crystal  space group  case  theory  remark  result
AgCSO3F3  R-3  -  r2SCAN+rVV10  -  monolayer thickness between outermost atomic centers 8.49 angstrom; strain ε of the layer when freed from the bulk 0.2 %; layer-to-layer distance in the crystal 10.85 angstrom; shortest interlayer contact 2.93 angstrom
AlYF6  Fm-3m  oxygen-on-fluorine substitution  r2SCAN with HSE06 band edges  -  PL FWHM (300 K, electron capture, initial charge 0) 0.87 eV
CdBeSi2P4  I-4  cadmium vacancy defect, growth conditions giving the lowest defect formation energy  r2SCAN with HSE06 band edges  -  E_form at the VBM (q = -1) 3.06 eV; E_form at the VBM (q = -2) 3.98 eV
Ti4NbC4  I4/m  (101) surface, ending in Ti over C and Ti  DFT (r2SCAN)  -  surface energy σ 2.74 J m⁻²
α-Al2O3  R-3c  Rh on Al's site  r2SCAN with HSE06 band edges  further charges may be stable  number of singly occupied orbitals in the +3 charge state 3; number of singly occupied orbitals in the +2 charge state 2; number of singly occupied orbitals in the +1 charge state 1; number of singly occupied orbitals in the 0 charge state 0.00; number of singly occupied orbitals in the -1 charge state 1; number of singly occupied orbitals in the -2 charge state 2
Ir2Ru(01-11) surface  P-3m1  Ir2Ru-terminated, with Ir2Ru beneath  DFT (r2SCAN)  -  vacuum work function 5.36 eV
Mo2Ta2O11(0001) surface  R-3m  O-terminated, with Mo beneath, from the bulk band edges  r2SCAN+rVV10  -  electron affinity χ 5.91 eV
TiMg3SrN4  I41/a  aluminum-on-titanium substitution  r2SCAN with HSE06 band edges  further charges may be stable  zero-phonon line energy E_ZPL for capture of an electron by the defect with charge 0 2.94 eV; Franck–Condon relaxation energy on electron trapping by the 0 charge state 0.46 eV; avg. phonon energy (e⁻ capture at q = 0) 62 meV; lower bound on the Huang–Rhys factor S for electron capture in charge state 0 7.4; classical electron capture barrier for charge state 0 3.32 eV; PL peak position for radiative electron capture by the 0 charge state 2.48 eV
Hf3TiO8  P-1  Al on Ti's site  r2SCAN with HSE06 band edges  -  zero-phonon line energy E_ZPL for capture of an electron by the defect with charge 0 3.54 eV; Franck–Condon relaxation energy on electron trapping by the 0 charge state 1.13 eV; avg. phonon energy (e⁻ capture at q = 0) 52 meV; lower bound on the Huang–Rhys factor S for electron capture in charge state 0 21.7; classical electron capture barrier for charge state 0 1.28 eV; PL peak position for radiative electron capture by the 0 charge state 2.41 eV
La2Zr2O7 (lanthanum zirconate)  C2/m  fluorine-on-oxygen substitution, 2c position, (x, y, z) = (0, 0, 0.5)  r2SCAN with HSE06 band edges  further charges may be stable  E_ZPL (hole capture, initial charge 0) 4.90 eV; lattice reorganization energy λ (h⁺ capture, initial q = 0) 1.21 eV; mean phonon energy Eph for capture of a hole by the 0 charge state 65 meV; HR factor S, lower limit (h⁺ capture, charge state 0) 18.7; classical barrier for nonradiative hole capture in charge state 0 2.81 eV; free-to-bound emission peak (radiative hole capture, initial q = 0) 3.69 eV
WGd6O12  R-3  neutral gadolinium vacancy defect, Gd-rich conditions  DFT (r2SCAN)  -  E_f (unrelaxed) 14.86 eV; ΔM_net 6 μB
Zn4Te3Se  P-43m  migration of the zinc interstitial, ion charge: 2, path: the easiest  r2SCAN+rVV10 on a learned potential's paths  -  migration energy 0.50 eV